{"formula": "wurtzite aluminium nitride", "sg": "P63mc, no. 186", "case": "Al vacancy paired with a Hf atom occupying an Al lattice site, charge +1, spin 3/2, about Cs symmetry, nucleus: Al with 4 N at 1.87 to 1.88 Å, 1.88 Å from the atom with the most spin, mean of 2 alike", "xc": "r2SCAN on HSE06 geometries", "remark": "the ground state is unsure; the isotropic part lacks core polarization", "²⁷Al isotropic hyperfine coupling constant [MHz]": -9.98, "²⁷Al anisotropic hyperfine constant b (A∥ = a + 2b) [MHz]": 0.28}